Task: estimate the phonons alone in r2SCAN, at 300 K result for CaPt$_3$Si (P4mm).
Answer: electronic mean free path ℓ at T = 300 K calculated with r²SCAN 30.3 nm

Q: What does r²SCAN give for Ni$_3$Sb (I4/mmm)?
A: The ΔE$_f$ is -0.10 eV/atom.
Experimentally, Ni3Sb (δ, Pmmn) has a formation enthalpy of -75.3 kJ/mol.

Task: estimate the r²SCAN result for the (210) surface of Tl2Sb2O(PO4)2 (P-1).
Answer: surface energy γ 0.14 J/m²

Q: What does r2SCAN+U give for AgCu$_3$O$_2$ (Cmce)?
A: The ΔE$_f$ is -0.49 eV/atom.

Q: What does r²SCAN give for LiO$_4$Ti$_2$ spinel?
A: The width of the transparency window above the lowest plasmon is 2.62 eV, the width of the hyperbolic energy window is 0.00 eV, the chroma in the L*a*b* color space is 17, the CIELAB lightness is 30, the a* is -6 and the CIELAB b* is -16.

Q: What does r²SCAN give for Pb2Si3O6(TeO3)2 (P213)?
A: The ΔE$_f$ is -2.02 eV/atom.

Q: What does r²SCAN give for the (20$\bar{1}$) surface of Cs$_2$Ge$_3$Hf$_3$O$_{16}$RbSb (Cm)?
A: The surface energy γ is 0.79 J/m².

Task: estimate the r2SCAN+U result for Ni$_{11}$O$_{12}$ (P3$_1$12).
Answer: volume per atom 9.3 Å³ per atom